DFT results

bare (111) face of copper, reaction [C6H5N]H* + Cu(hfac)2 → [C6H5N]Cu(hfac)* + Hhfac (Cu(hfac)2 = bis(hexafluoroacetylacetonato)copper) at a full inhibitor layer of aniline (bound by aniline → C6H6N* + ½ H2; 5.4 per nm²), A = 1.48 nm² per cell by optB88-vdW//r2SCAN+rVV10 (remark: not checked against measurements; a lower path may exist; crowded by its periodic images; from a constrained structure, not a true saddle) -> barrier height measured from the adsorbed state 6.42 eV
non-crystalline HfO<sub>2</sub> with 6.7 surface OH groups per square nanometer, reaction C6H4N3* + H* → benzotriazole at a full inhibitor layer of benzotriazole (bound by benzotriazole + OH* → C6H4N3* + H2O; 4.2 per nm²), A = 1.19 nm² per cell by rev-vdW-DF2//r2SCAN+rVV10 (remark: r2SCAN+rVV10 missed its lab check on layers' densities and losses; one patch of a glass that a learned potential made) -> kinetic barrier 0.34 eV, ΔE<sub>r</sub> (products adsorbed on the surface) 0.10 eV, reaction energy with products at infinite separation 1.15 eV, desorption energy E<sub>des</sub> of the gas-phase product 1.05 eV
GaN(0001) with 3/4 ML OH and 1/4 ML H<sub>2</sub>O on the top-layer Ga atoms, reaction O-H* + MoCl5 → O-MoCl4* + HCl, A = 1.05 nm² per cell by rev-vdW-DF2//r2SCAN+rVV10 (remark: r2SCAN+rVV10 missed its lab check on barriers; a higher saddle may lie on the way; a lower, reacted state exists; includes a surface proton's move; other bonds change too; the polar slab has an unscreened field; the slab has a lower form) -> barrier height measured from the adsorbed state 1.16 eV
distorted bare cubic TaN(100) surface, reaction Ru(dmbd)(CO)3 → C9H9O3Ru* + H* (by C-H scission, on the surface's metal atoms; Ru(dmbd)(CO)3 = tricarbonyl(2,3-dimethylbutadiene)ruthenium), A = 1.54 nm² per cell by r2SCAN+rVV10 (remark: this method missed its lab check on barriers; a structure isn't fully relaxed; includes a rearrangement of the surface; its electronic state is in doubt; other bonds change too; the adsorbed molecule has a nearly broken bond; the ideal slab's distortion is peculiar to this cell) -> barrier height measured from the adsorbed state 1.33 eV
Si(110) covered by a monolayer of hydrogen (one atom bound to each uppermost Si), reaction Ru(dmbd)(CO)3 → Ru(dmbd)(CO)2* + CO (Ru(dmbd)(CO)3 = tricarbonyl(2,3-dimethylbutadiene)ruthenium), A = 1.25 nm² per cell by rev-vdW-DF2//r2SCAN+rVV10 (remark: r2SCAN+rVV10 missed its lab check on barriers) -> barrier height measured from the adsorbed state 1.61 eV, transition-state level, with the zero of energy at the separated reactants 1.17 eV
wurtzite CoO(0001) with 5.7 bridging OH per nm² (a model of cobalt's native oxide), reaction O-H* + Mo(C6H6)2 → O-Mo(C6H6)(C6H6·H)*, 1.40 nm² cell by r2SCAN+rVV10 (remark: this method missed its lab check on barriers; a lower path may exist) -> barrier height measured from the adsorbed state 1.64 eV
clean TiN(100) surface, reaction [C8H17O3P]H* + MoCl5 → [C8H17O3P]MoCl4* + HCl at a full inhibitor layer of octylphosphonic acid (bound by OctPO3H2 → PC8H18O3* + ½ H2; 5.0 per nm²), A = 1.78 nm² per cell by optB88-vdW//r2SCAN+rVV10 (remark: not checked against measurements; a higher saddle may lie on the way; the adsorbed precursor is ionized, so this holds only at about one per cell) -> barrier height measured from the adsorbed state 1.68 eV
bare (0001) face of ruthenium, reaction Ru(acac)3 → Ru(acac)2* + acac* (Ru(acac)3 = tris(acetylacetonato)ruthenium), A = 1.57 nm² per cell by rev-vdW-DF2//r2SCAN+rVV10 (remark: r2SCAN+rVV10 missed its lab check on barriers; a higher saddle may lie on the way; crowded by its periodic images; the adsorbed molecule has a nearly broken bond) -> barrier height measured from the adsorbed state 0.90 eV